α-Al2O3 (R-3c), Ta on Al's site, charge -3, spin 1/2, about C1 symmetry, nucleus: Al with 6 O at 1.72 to 2.02 Å, 3.5 Å from the atom with the most spin; PBEsol on HSE06 geometries (remark: this charge is never the stable one); quadrupole coupling eQVzz/h of ²⁷Al -10.0 MHz; net spin on the atom (in its Voronoi cell) 0.002 electrons
wurtzite AlN (P6_3mc, hexagonal), pair made of a N interstitial and a N interstitial, charge -1, spin 1/2, about C1 symmetry, nucleus: Al with 4 N at 1.80 to 1.86 Å, 2.58 Å from the atom with the most spin; DD-PBE0 on HSE06 geometries; quadrupole coupling eQVzz/h of ²⁷Al 5.81 MHz; net spin on the atom (in its Voronoi cell) 0.013 electrons
HfZrO4 (Pc, monoclinic), pair made of La replacing Hf and Al replacing Hf, polar orthorhombic phase, Hf and Zr in alternate (001) planes, charge -1, spin 1/2, about C1 symmetry, nucleus: Al with 6 O at 1.88 to 2.02 Å, part of the defect, 1.88 Å from the atom with the most spin; DD-PBE0 on HSE06 geometries (remark: this charge is never the stable one); quadrupole coupling eQVzz/h of ²⁷Al -5.34 MHz; net spin on the atom (in its Voronoi cell) -0.010 electrons
rutile TiO2 (P4_2/mnm, tetragonal), pair made of F replacing O and Al replacing Ti, charge -1, spin 1/2, about C1 symmetry, nucleus: Al with 5 O at 1.87 to 1.95 Å and 1 F at 1.91 Å, part of the defect, 3.48 Å from the atom with the most spin; r²SCAN on HSE06 geometries; quadrupole coupling eQVzz/h of ²⁷Al -4.50 MHz; net spin on the atom (in its Voronoi cell) 0.000 electrons